According to scalar-relativistic PBE0, a pair of neutral Co and Se atoms in vacuum (most stable electronic state found within the spin-unrestricted approach) (remark: unlike r2SCAN's) has a net number of unpaired spins (0.4 Å apart) of 1 and a net number of unpaired spins (1.3 Å apart) of 3. At the scalar-relativistic r2SCAN level, a pair of neutral In and Hf atoms in vacuum (most stable electronic state found within the spin-unrestricted approach) shows a net number of unpaired spins (0.9 Å apart) of 3, a net number of unpaired spins (1 Å apart) of 5, a net number of unpaired spins (1.1 Å apart) of 5, a net number of unpaired spins (1.2 Å apart) of 5, a net number of unpaired spins (1.3 Å apart) of 5 and a net number of unpaired spins (1.4 Å apart) of 5. According to scalar-relativistic r2SCAN, a pair of neutral Se and Br atoms in vacuum (most stable electronic state found within the spin-unrestricted approach) has a net number of unpaired spins (0.3 Å apart) of 1, a net number of unpaired spins (0.35 Å apart) of 1, a net number of unpaired spins (0.4 Å apart) of 1, a net number of unpaired spins (0.45 Å apart) of 1, a net number of unpaired spins (0.5 Å apart) of 3 and a net number of unpaired spins (0.6 Å apart) of 3. According to scalar-relativistic PBE0, a pair of neutral He and Be atoms in vacuum (most stable electronic state found within the spin-unrestricted approach) (remark: unlike r2SCAN's) has a net number of unpaired spins (0.125 Å apart) of 0.00, a net number of unpaired spins (0.6 Å apart) of 0.00, a net number of unpaired spins (0.7 Å apart) of 0.00, a net number of unpaired spins (0.8 Å apart) of 0.00 and a net number of unpaired spins (0.9 Å apart) of 0.00.